According to HISS, an O vacancy with 2 of its neighboring O swapped for 2 N, near the a-HfO2/a-In2O3 interface (within non-crystalline HfO2, 2.0 Å from interface no. 1) (remark: one site in one model; the defect moves or rebonds away from this site; a nearby site is lower; a lower state of another sort isn't counted; an unsure charge correction; the same calculation in HSE06 missed its lab check) has a Fermi level above the amorphous In2O3 VBM at which charge states +6 and +2 have equal formation energy of 2.45 eV.